DFT results

When a (001)-oriented surface of CrB-type BaPb [Cmcm] (7.2 Å film) is calculated with GGA-PBEsol, the mean distance to the nearest neighbour is 3.318 Å, the distance between the film's outermost nuclei is 4.836 Å and the shortest distance between two atoms is 3.027 Å.

When a (11-20) film of LaCuO2 (about 8 Å thick, with Y for the outermost La) is calculated with GGA-PBE, the mean distance to the nearest neighbour is 1.926 Å, the height between the outermost atoms is 5.482 Å and the distance from a replaced site to the nearest atom of the rest of the film is 2.135 Å.

When a (100)-oriented surface of GeSiO4 [P-42_1m] (6.5 Å film) is calculated with GGA-PBE, the mean distance to the nearest neighbour is 1.774 Å, the distance between the film's outermost nuclei is 6.267 Å and the shortest distance between two atoms is 1.711 Å.

We ran GGA-PBEsol on a (110)-oriented surface of rock-salt titanium monocarbide (7.6 Å film) and found that its mean distance to the nearest neighbour is 2.099 Å, its distance between the film's outermost nuclei is 6.093 Å and its shortest distance between two atoms is 2.034 Å.

When the (010) surface of Nb2SC [Imm2] (7.9 Å film) is calculated with GGA-PBE, the mean distance to the nearest neighbour is 2.262 Å, the distance between the film's outermost nuclei is 6.503 Å and the shortest distance between two atoms is 2.099 Å.

When a sheet of InGaSSe [R3m] (1 layer) is calculated with PBE+D3(BJ), the mean distance to the nearest neighbour is 2.514 Å, the height between the outermost atoms is 5.052 Å and the lattice constant a is 3.798 Å.

When a (10-10)-oriented surface of ZrN (zirconium mononitride) [P6_3/mmc] (11.0 Å film) is calculated with GGA-PBEsol, the mean distance to the nearest neighbour is 2.235 Å, the distance between the film's outermost nuclei is 9.610 Å and the shortest distance between two atoms is 2.190 Å.

We ran GGA-PBEsol on a (010)-oriented surface of La2FeO2S2 [C2/m] (7.8 Å film) and found that its mean distance to the nearest neighbour is 2.194 Å, its distance between the film's outermost nuclei is 5.725 Å and its shortest distance between two atoms is 1.915 Å.

When a (010)-oriented surface of WMo [Cmmm] (9.0 Å film) is calculated with GGA-PBE, the mean distance to the nearest neighbour is 2.685 Å, the distance between the film's outermost nuclei is 6.597 Å and the shortest distance between two atoms is 2.683 Å.

When a sheet of W2MoS6 [Cm] (2 layers) is calculated with r²SCAN+D3(BJ), the mean distance to the nearest neighbour is 2.402 Å, the height between the outermost atoms is 9.327 Å and the mean spacing of the layers is 6.208 Å.

When the (110) surface of half-Heusler ScAuSn [F-43m] (16.1 Å film) is calculated with r²SCAN, the mean distance to the nearest neighbour is 2.767 Å, the distance between the film's outermost nuclei is 14.22 Å and the shortest distance between two atoms is 2.658 Å.

We ran r²SCAN on a (110)-oriented surface of CdO (cadmium(II) oxide) [F-43m] (10.8 Å film) and found that its mean distance to the nearest neighbour is 2.159 Å, its distance between the film's outermost nuclei is 9.036 Å and its shortest distance between two atoms is 2.089 Å.